{"compound": "O/Re(0001) at +2% strain", "method": "the mean of r²SCAN and BEEF-vdW", "adsorption energy E_ads of O at 1/4 monolayer [eV]": -3.70, "differential Ead of O (θ from 1/4 to 1/2 ML) [eV]": -3.56, "work-function change Δφ at 1/4 monolayer [eV]": 0.09, "energy change on swapping the surface and subsurface layers under oxygen [eV per atom]": 0.00}
{"compound": "As migration along the CH2–Si⁴⁺–O pathway (CH2 in place of O) at the Si(111)/SiO2 interface (model D, around site 31, Si–O–Si bond angles of 153° and 164°)", "method": "PET-MAD (a learned potential)", "defect formation energy relative to the atom in c-Si [eV]": 3.67, "reaction energy of the hop [eV]": 1.15}
{"compound": "S-doped Cu Σ3(111) GB (substitution at the compact site)", "method": "PET-MAD (a learned potential)", "segregation energy per point defect [eV]": 0.794, "specific grain-boundary energy [J m⁻²]": 2.33, "grain-boundary free volume [Å]": 2.62}
{"compound": "O/Ir(111) at +4.5% strain", "method": "the mean of r²SCAN and BEEF-vdW", "adsorption energy E_ads of O at 1/4 monolayer [eV]": -2.06, "work-function change Δφ at 1/4 monolayer [eV]": -0.03, "perpendicular O vibrational frequency at 1/4 ML [1/cm]": 397, "energy change on swapping the surface and subsurface layers under oxygen [eV per atom]": 0.00}
{"compound": "Si¹⁺–Si¹⁺–O migration pathway of B in Si(110)/SiO2 interface model A (entry 29, r_Si–Si = 2.38 Å, θ_Si–O–Si = 143°)", "method": "HSE06 (CP2K, on relaxed structures)", "reaction energy of the hop [eV]": -0.0458, "migration energy barrier [eV]": 1.18}
{"compound": "oxygen on a monolayer of Pd on Au(111), after 300 L of O2 at 600 K", "method": "kinetic Monte Carlo on BEEF-vdW (Quantum ESPRESSO)", "O coverage [ML]": 0.11}
{"compound": "cobalt (0001) surface with adsorbed O from an O2 exposure of 3 × 10⁻⁶ Torr·s at 300 K", "method": "kinetic Monte Carlo on BEEF-vdW (Quantum ESPRESSO)", "O coverage [ML]": 0.33}
{"compound": "substitutional P on Si site 4 (6 Ni neighbors) in the amorphous Ni0.50Si0.50 contact film on Si (sample 2)", "method": "a tunnelling model on r²SCAN (VASP, relaxed, force limit: 0.01)", "log base 10 of the area-specific contact resistance in Ω cm²": -9.13}
{"compound": "sulfur impurity occupying silicon site 1 in plane 1, surrounded by 4 Si, at an amorphous Ti0.33Si0.67 contact on silicon (sample 2)", "method": "r²SCAN (VASP, relaxed)", "segregation energy relative to the bulk [eV]": -1.66, "ΦBn shift [eV]": -0.393, "excess volume introduced by the dopant [Å³]": 5.59}
{"compound": "F hopping along O-Si⁴⁺-O in amorphous SiO2, model E (around 31: Si-O-Si 120° and 120°) with charge -1", "method": "PET-MAD (a learned potential)", "defect formation energy E_form (atom referenced to its energy in c-Si, reference host in the same charge state) [eV]": 1.29, "reaction energy of the hop [eV]": -0.196}
{"compound": "Si migration along the Si⁰–Si¹⁺–O pathway at the Si(111)/SiO2 interface under -3.0% strain (model A, entry 18, Si–Si distance 2.39 Å, Si–O–Si angle 135°)", "method": "PET-MAD (a learned potential)", "defect formation energy relative to the atom in c-Si [eV]": 3.49, "migration energy barrier [eV]": 0}
{"compound": "Cu Σ3(112) GB + C (interstitial, site 1)", "method": "LDA (Quantum ESPRESSO, on a learned potential's structure, mesh ang: 48)", "segregation energy per point defect [eV]": -0.401, "specific grain-boundary energy [J m⁻²]": 0.302}
{"compound": "O hopping along C(for Si²⁺)-CH2(for O)-C(for Si⁴⁺) at a Si(001)/SiO2 interface, model B (across 30: Si-O-Si 160°)", "method": "PET-MAD (a learned potential)", "reaction energy of the hop [eV]": -0.581, "migration energy barrier [eV]": 2.23}
{"compound": "O–Si(IV)–O hop of nitrogen around site 33 (∠Si–O–Si = 126° and 155°) in model C of amorphous SiO2", "method": "r²SCAN (VASP, on a learned potential's structure)", "reaction energy of the hop [eV]": 0.415, "migration energy barrier [eV]": 2.92}
{"compound": "gallium impurity occupying silicon site 1 in plane 2, surrounded by 4 Si, at an amorphous Ti0.33Si0.67 contact on silicon (sample 2)", "method": "r²SCAN (VASP, relaxed)", "segregation energy relative to the bulk [eV]": -0.318, "ΦBn shift [eV]": 0.140, "excess volume introduced by the dopant [Å³]": 0.646}
{"compound": "W Σ9(114) grain boundary (structure 2) with substitutional F at the loose site", "method": "PET-MAD (a learned potential)", "segregation energy per point defect [eV]": -2.02, "grain-boundary free volume [Å]": 0.739}
{"compound": "substitutional phosphorus impurity at the amorphous-Zr0.50Si0.50-on-Si contact (sample 2, atomic plane 2, Si site 2, first shell of 1 Zr and 4 Si)", "method": "PET-MAD (a learned potential, unrelaxed)", "segregation energy relative to the bulk [eV]": -0.189}
{"compound": "oxygen on -4.8%-strained Fe_ML/Pt/Ag(111)", "method": "BEEF-vdW (Quantum ESPRESSO)", "adsorption energy E_ads of O at 1/4 monolayer [eV]": -3.52, "differential Ead of O (θ from 1/4 to 1/2 ML) [eV]": -2.91, "adsorption energy E_ads of the O added between 1/2 and 1 ML [eV]": -1.65, "work-function change Δφ at 1/4 monolayer [eV]": 0.50, "perpendicular O vibrational frequency at 1/4 ML [1/cm]": 401}
{"compound": "Ru(10-12) GB", "method": "DFT-r2SCAN", "specific grain-boundary energy [J m⁻²]": 1.00, "grain-boundary free volume [Å]": 0.0906, "RA product [fΩ m²]": 0.5595}
{"compound": "pathway for In(CH3) insertion into the H3Si-SnH3 bond", "method": "MP2 (PySCF)", "activation barrier for insertion [kJ/mol]": 80.61, "overall reaction energy [kJ/mol]": -63.63, "singlet–triplet gap of the inserting species [kJ/mol]": 200.55}
{"compound": "B-on-Ge defect in atomic layer 4 (site 3, next to 1 Ge and 3 Si atoms) of the Si0.5Ge0.5/amorphous Ti0.50(Si,Ge)0.50 junction, sample 6", "method": "r²SCAN (VASP, relaxed)", "segregation energy relative to the bulk [eV]": -0.194, "ΦBn shift [eV]": 0.564, "excess volume introduced by the dopant [Å³]": -15.9}
{"compound": "Mo Σ5(310) GB with C_i (site 1) + S_Mo (tight site)", "method": "PET-MAD (a learned potential)", "segregation energy per point defect [eV]": -1.91, "grain-boundary free volume [Å]": 1.25}
{"compound": "(10-13) grain boundary in ruthenium with oxygen replacing the host atoms at both the open site and the compact site", "method": "PET-MAD (a learned potential)", "segregation energy per point defect [eV]": -1.09, "specific grain-boundary energy [J m⁻²]": -0.939, "grain-boundary free volume [Å]": 0.877}
{"compound": "O/Os(0001) at +5% strain", "method": "HSE06 (VASP)", "adsorption energy E_ads of O at 1/4 monolayer [eV]": -2.84, "differential Ead of O (θ from 1/4 to 1/2 ML) [eV]": -1.97, "adsorption energy E_ads of the O added between 1/2 and 1 ML [eV]": -1.67, "work-function change Δφ at 1/4 monolayer [eV]": 0.16}
{"compound": "Mo Σ13(510) CSL boundary", "method": "r²SCAN (our DFT code, on a learned potential's structure, transmission mesh ang: 180)", "RA product [fΩ m²]": 0.5673}
{"compound": "Ru (11-21) grain boundary with S segregated to interstitial sites 1 and 3", "method": "PET-MAD (a learned potential)", "segregation energy per point defect [eV]": -0.953, "specific grain-boundary energy [J m⁻²]": -0.773, "grain-boundary free volume [Å]": 1.34}
{"compound": "arsenic impurity occupying silicon site 1 in plane 5, surrounded by 4 Si, at an amorphous Ti0.50Si0.50 contact on silicon (sample 3)", "method": "a tunnelling model on HSE06 + spin-orbit coupling", "log base 10 of the area-specific contact resistance in Ω cm²": -9.56}
{"compound": "O/Hf/Zr/Hf(0001) at +2% strain", "method": "BEEF-vdW (Quantum ESPRESSO)", "adsorption energy E_ads of O at 1/4 monolayer [eV]": -6.05, "work-function change Δφ at 1/4 monolayer [eV]": -0.10}
{"compound": "Si hopping along Si⁰-C(for Si³⁺)-O at a Si(111)/SiO2 interface, model A (entry 46: Si-Si 2.34 Å, Si-O-Si 142°) at +1.4% strain", "method": "PET-MAD (a learned potential)", "reaction energy of the hop [eV]": -0.828, "migration energy barrier [eV]": 0}
{"compound": "sulfur incorporated in place of silicon in amorphous Ti0.50(Si,Ge)0.50 contacting the Si0.5Ge0.5 substrate (site 18, adjacent to 7 Ti and 2 Ge, wide sample 4)", "method": "PET-MAD (a learned potential, unrelaxed)", "segregation energy relative to the bulk [eV]": -1.65}
{"compound": "Sn dopant occupying Si site 1 in layer 2 of an amorphous Ti0.50(Si,Ge)0.50 contact to Si0.5Ge0.5 (1 Ge and 3 Si nearest neighbors, sample 13)", "method": "r²SCAN (VASP, relaxed)", "segregation energy relative to the bulk [eV]": 0.0361, "ΦBn shift [eV]": 0.00847, "excess volume introduced by the dopant [Å³]": 7.38}
{"compound": "Σ5(310) molybdenum grain boundary with oxygen segregated to interstitial site 1 and carbon to both interstitial site 3 and the tight substitutional site", "method": "LDA (CP2K, unrelaxed, minimal basis)", "RA product [fΩ m²]": 0.898}